Computed values

monoclinic ZrO₂ (No. 14), Mn_Zr defect, charge +2, spin 1/2, about C1 symmetry, nucleus: Zr with 7 O at 2.03 to 2.33 Å, 3.94 Å from the atom with the most spin
functional: HSE
remark: hardly checked against measurements for such a metal; the ground state is unsure; may be spin-contaminated; the isotropic part is numerically unsure by about 3 MHz; the isotropic part lacks core polarization
a_iso(⁹¹Zr): -19.0 MHz